formula  symmetry  case  method  remark  result
tetragonal Cu3Sn  #139  neutral C in an interstitial position (C_i), 32-atom cell  PBEsol  -  density of states within about 0.4 eV of the Fermi energy 0.309 states/eV per atom
cubic Mo3Ni2N  #213  neutral C in an interstitial position (C_i), 24-atom cell  PBEsol  doubtful: the average over energy may be far from the value at the Fermi level itself, and can even change the other way  density of states within about 0.4 eV of the Fermi energy 0.563 states/eV per atom
orthorhombic La2NiGa8  #65  Sc dopant on a La site (Sc_La), 1 in 6  PBEsol  -  density of states within about 0.4 eV of the Fermi energy 0.421 states/eV per atom
orthorhombic La2Au3GaAl4  #21  Ba dopant on a La site (Ba_La), 1 in 6  HSE06  -  density of states within about 0.4 eV of the Fermi energy 0.381 states/eV per atom
inverse Heusler Mn2CoGe  #216  Cu dopant on a Co site (Cu_Co), 1 in 8  PBEsol  doubtful  density of states within about 0.4 eV of the Fermi energy 0.818 states/eV per atom; DOS spin polarization near EF 51.16 %; total magnetic moment per cell 22 μB; largest single-site spin moment (m_max) 2.671 μB
rhombohedral BaMgPdZn  #160  -  PBEsol  -  density of states within about 0.4 eV of the Fermi energy 0.553 states/eV per atom
NiAl8  I4/mmm  Ga substituting for Al (next to 11 Al and 1 Ni), 1 in 24  revTPSS  -  density of states within about 0.4 eV of the Fermi energy 0.418 states/eV per atom
orthorhombic WPt  #38  Ir dopant on a Pt site (Ir_Pt) (next to 4 Pt and 8 W), 1 in 18  LDA  -  density of states within about 0.4 eV of the Fermi energy 0.612 states/eV per atom